Calculated properties

Within DFT (r2SCAN), decohesion at a (10-10) layer of platinum atoms substituting for tantalum in TaN (space group P-6m2) (WC-type structure, 2.95 Pt per nm² or 1 per 4 primitive cells of the plane, neutral cell, cut between atomic planes 1.70 Å apart, with N outermost on one side and Ta on the other, with Pt in the crystal before cleaving) (remark: r2SCAN probably overstates the clean faces' magnetism) is found to have a QTAIM atomic charge q(Pt) of -0.20 e, a nearest Pt–N separation of 2.245 Å and an expansion perpendicular to the sheet of 0.05 Å.
Within r2SCAN on r2SCAN+rVV10 geometries, a Pt atom (in C8H13Pt; bonded to 7 C) of the adsorbed product of the step Pt(MeCp)Me3 → Pt(MeCp)Me2* + Me* on Rh(111) (clean surface) (coverage 1.01 per nm²) (remark: the product may have lower forms; a charge-transfer final state, so the main line may lie higher) is found to have a q_Bader(Pt) with the core hole (hole charge included) of 0.35 e, a spin magnetic moment localised on the platinum site with the core-level vacancy present of 0.00 Bohr magnetons and an adsorbate's uptake of Bader electrons in response to core ionisation (overstates the charge transfer) of 0.99.
Within r2SCAN on r2SCAN+rVV10 geometries, a surface Pt atom (bonded to 9 Pt, and to Zn of the adsorbate; level with the adsorbate-free surface's top heavy atom; one of 3 alike) beside the adsorbed product of the step ZnEt2 → ZnEt* + Et* on Pt(111) (clean surface) (coverage 0.94 per nm²) (remark: the program warned about the relaxation's electronic state; the product may have lower forms) is found to have a Bader charge on Pt in the ground state of -0.15 e and a q_Bader(Pt) with the core hole (hole charge included) of -0.08 e.